Calculated properties

* Heusler NbCo2Al (space group Fm-3m): HSE03 atomic volume 13 Å^3/atom
* RbTaAs2 (space group I-42d): HSEsol atomic volume 35 Å^3/atom
* ScSbGa2O6 (space group Pcc2, No. 27): PBEsol atomic volume 13 Å^3/atom
* W2ZnO4 (space group Fd-3m, No. 227), -2.25% equibiaxial strain in (111): HSE06 atomic volume 11 Å^3/atom
* In3GaAlP5 (space group Cm, No. 8), at 2 GPa: PBEsol atomic volume 23 Å^3/atom
* InAlPSb (space group Pmm2): PBEsol atomic volume 27 Å^3/atom
* La4SnGe3 (space group Cm, No. 8), -1% equibiaxial strain in (010): PBEsol atomic volume 27 Å^3/atom
* HfPt3S6Se2 (space group P3m1): optPBE-vdW atomic volume 22 Å^3/atom